Computed values

PBEsol on HSE06 geometries predicts that a gold atom occupying a silicon lattice site (AuSi) in 3C-SiC (F-43m, cubic) (3C polytype, charge +1, spin 1, about C1 symmetry, nucleus: C with 3 Si at 1.86 to 1.89 Å and 1 Au at 2.11 Å, 3.46 Å from the atom with the most spin) (remark: the ground state is unsure) has an isotropic HFCC for ¹³C of 8.83 MHz, a dipolar part of the ¹³C hyperfine interaction, (A∥ − A_iso)/2 of 10.7 MHz and a N↑ − N↓ in the atom's Voronoi cell of 0.255 electrons.
r2SCAN gives an Al vacancy at the perfect screw dislocation in the basal plane of AlN (P63mc, hexagonal) (Burgers vector 1/3⟨11-20⟩, line along ⟨11-20⟩, core structure: shuffle set, in the middle of a six-membered ring, one defect per 12.4 Å of line) (remark: not checked against measurements) a +2/+1 charge-state transition energy at the dislocation core, referenced to the bulk valence band edge of 0.52 eV, a +1/0 charge-state transition energy at the dislocation core, referenced to the bulk valence band edge of 0.66 eV, a 0/-1 charge-state transition energy at the dislocation core, referenced to the bulk valence band edge of 1.43 eV, a -1/-3 charge-state transition energy at the dislocation core, referenced to the bulk valence band edge of 2.58 eV, a charge transition level ε(+1/0) in the bulk, relative to the VBM of 0.35 eV and a charge transition level ε(0/-1) in the bulk, relative to the VBM of 1.50 eV.
HSE06 ΔSCF on r2SCAN+rVV10 geometries gives a C atom (in C4H13N2OZr; bonded to 3 H and N; one of 4 alike) of the adsorbed product of the step O-Zr(NMe2)3* + H2O → O-Zr(NMe2)2(OH)* + HNMe2 (earlier: Zr(NMe2)4 binds at O-H and loses NMe2 as HNMe2) on (-111)-oriented monoclinic HfO2 after surface hydroxylation (2.3 × 10¹⁴ terminal and 2.3 × 10¹⁴ bridging OH groups/cm²) (coverage 0.76 per nm²) (remark: not checked against measurements; the product may have lower forms) a C 1s chemical shift relative to C bonded to 3 H and N in gaseous tetrakis(dimethylamido)zirconium, averaged over 8 such atoms of -0.58 eV.
LAK on r2SCAN geometries gives an O atom (bonded to 1 In and 2 Ga; 3.55 Å from the defect) at an O vacancy (charge 0; the missing O was bonded to 1 In, 1 Ga and 1 Zn; nearest metals Ga at 1.5 Å, In at 1.8 Å, Zn at 2.5 Å, Ga at 3.3 Å and Ga at 3.5 Å) in a-In–Ga–Zn–O with cation ratio In:Ga:Zn = 1:4:1 (remark: such values missed their lab check; a learned potential made the glass) a nuclear quadrupole coupling constant C_Q of ¹⁷O of 4.57 MHz.
HSE06 on r2SCAN geometries gives an In atom (bonded to 6 O at 2.06 to 2.23 Å) in indium gallium oxide (amorphous, 2 In per 1 Ga) (defect-free, quenched sample 3) (remark: such values missed their lab check, which had only other elements; a learned potential made the glass) a ¹¹⁵In quadrupolar coupling constant C_Q of -178 MHz.
PBE0-D3(BJ)/SMD//B3LYP-D4 gives H3PO4 attack on Si(OH)3-OH in water with cleavage of the Si-O bond (1 further explicit water, etchant at 1 mol/L, associative path) (remark: this method missed its lab check) an effective activation Gibbs energy at 25 °C (maximum rise above the lowest preceding minimum, reactants included) of 51.4 kJ mol⁻¹ and a log10 of the per-bond transition state theory rate in s⁻¹ at 25 °C in 1 M etchant of 3.8.
HSE06 ΔSCF on r2SCAN+rVV10 geometries predicts that an O atom (bonded to C, and to Si of the surface; one of 2 alike) of intact adsorbed CoCp(CO)2 on pristine β-Si3N4(0001) (coverage 0.67 per nm²) (remark: not checked against measurements; the surface is metastable, as it has a lower form) has a core-level O 1s binding-energy shift (relative to O bonded to C in gaseous CoCp(CO)2) of -1.11 eV.
r2SCAN+rVV10 predicts that the reaction SiHCl3(g) → SiCl3* + H* (dissociative adsorption; SiCl3 goes to the Ge rest atom and H to the Ge adatom) at an adatom and the nearest rest atom (bare Ge and bare Ge) on clean Ge(111)-2×2 adatom surface (1.66 nm² cell) (remark: this method missed its lab check on barriers) has a forward reaction barrier from the adsorbed state of 0.57 eV, a TS energy vs. separated reactants of 0.16 eV, an energy barrier of the reverse step of 0.48 eV and a max(Ej − Ei) over all states i and later states j of the reaction path of 0.57 eV.